Simulation summary

crystal & space group & method & C44 [GPa] & Poisson's ratio (Voigt–Reuss–Hill average) & isotropic aggregate V$_P$ [km s⁻¹] & transverse sound velocity v$_t$ of the polycrystalline aggregate [km s⁻¹] & θ$_D$^el [K] \\
\hline
PtMoSi & F$\bar{4}$3m & LDA & 11.99 & 0.482 & 4.607 & 0.855 & 114.0 \\